PET-OMat-S (machine-learned potential) predicts that ordered Cd₀.₅Zn₀.₅Se₀.₅Te₀.₅ in P3m1, #156 has a volume of 29.7 Å³ per atom.
PBEsol gives Nb3In in Pm-3n (at 3 GPa) a density of states within about 0.2 eV of the Fermi level of 1.525 states/eV per atom.
HSE06 gives RbCuO in Cmcm a lattice constant a of 5.494 Å, a lattice constant b of 10.44 Å, a lattice constant c of 5.089 Å, a density of 3.756 g/cm³, a mean distance to the nearest neighbour of 2.163 Å and a mean distance from Rb to its 2 nearest neighbours of 2.850 Å.
HSE06 predicts that InPt₂Te₃ in P3̄m1, #164 has a density of states within about 0.2 eV of the Fermi level of 0.381 states/eV per atom.
WC predicts that Ru₂W₃CN₄ in P3m1, #156 has a density of states within about 0.2 eV of the Fermi level of 0.582 states/eV per atom, a spin polarisation near the Fermi level of 4.16 % and a largest spin moment on one atom of 0.240 μB.
PBEsol predicts that Hf3ZrN4 in P4/mmm has a bulk modulus of 281 GPa.
N12 gives MgIn₃O in Pm3̄m, #221 (on the lattice of MgY3O) a density of states within about 0.2 eV of the Fermi level of 0.441 states/eV per atom.
PBEsol predicts that TaPd₂Pt in P4/mmm, #123 (on the lattice of VPd2Pt) has a density of states within about 0.2 eV of the Fermi level of 1.321 states/eV per atom and a mean Fermi velocity of 2.475 10⁵ m/s.
HSE06 gives Cs₂NaCdF₆ in Fm3̄m, #225 (at 4 GPa) (remark: doubtful: the average over energy may be far from the value at the Fermi level itself, and can even change the other way) a density of states within about 0.2 eV of the Fermi level of 0.794 states/eV per atom.
r2SCAN gives Pb₃ZnTe₄ in C2/m, #12 a volume of 31.9 Å³ per atom.
PET-OMat-S (machine-learned potential) gives SnGe4 in R3m a lowest optical phonon at the zone centre (negative if imaginary) of 34.74 cm⁻¹.
PET-MAD-S 1.6 (machine-learned potential) gives ordered Sn₀.₂₅Ge₀.₇₅C₂ in P3m1, #156 a formation energy of 0.99 eV per atom.
LDA gives SiSn in P63mc a calculated band gap of 0.31 eV.
HSE06 predicts that TlMgAlCl6 in P312 has a calculated band gap of 5.61 eV.
r2SCAN+SOC gives SnPbGe₃Si₃ in Pm, #6 (+2% biaxial strain in the (001) plane, other dimensions held) a density of states within about 0.2 eV of the Fermi level of 0.043 states/eV per atom.
r2SCAN gives ordered Cd₀.₂₅Hg₀.₇₅S₀.₂₅Te₀.₇₅ in Amm2, #38 a lattice constant a of 4.525 Å, a lattice constant b of 9.069 Å, a lattice constant c of 12.82 Å, a density of 7.128 g/cm³, a mean distance to the nearest neighbour of 2.708 Å and a shortest distance from S to its first shell of neighbours of 2.622 Å.
r2SCAN gives Na2HgSiS3Se in Cm a formation energy of -0.89 eV per atom.
r2SCAN+D3(BJ)-ATM predicts that Li₄AgCl₅ in R3̄m, #166 has a calculated band gap of 3.89 eV.
BEEF-vdW gives ZrPt3Si2 in P6/mmm a formation energy of -0.55 eV per atom.
PBEsol predicts that ordered Ti₀.₂Zr₀.₈ in R3̄m, #166 (remark: without LO-TO splitting) has a highest zone-center phonon frequency of 153 cm⁻¹.
PET-OMat-S (machine-learned potential) gives Ca₂N₂F in C2/c, #15 (-2% biaxial strain in the (001) plane) an energy relative to the unstrained cell of 4.219 meV/atom and a mean in-plane stress, positive in tension of -2.299 GPa.
PET-MAD-S 1.6 (machine-learned potential) predicts that RbGaF₄ in P4/mmm, #123 (remark: without LO-TO splitting) has a highest zone-center phonon frequency of 567 cm⁻¹.
optB88-vdW predicts that CoNiGaHg in Pmmm has a density of states within about 0.4 eV of the Fermi level of 0.741 states/eV per atom.
r2SCAN gives Al2InGaAsSb3 in Amm2 a volume of 29.1 Å³ per atom.